DFT results

1. EuClF (P4/nmm, #129): DFT (r2SCAN) elastic tensor component C11 92.6 GPa, elastic tensor component C12 32.8 GPa, elastic tensor component C13 43.2 GPa, elastic tensor component C33 80.4 GPa, elastic tensor component C44 30.6 GPa, elastic tensor component C66 32.5 GPa
2. calcium platinum zinc silicide CaPtZn2Si (Imm2, #44): DFT (r2SCAN) elastic tensor component C11 125 GPa, elastic tensor component C12 55.5 GPa, elastic tensor component C13 91.9 GPa, elastic tensor component C22 137 GPa, elastic tensor component C23 75.6 GPa, elastic tensor component C33 143 GPa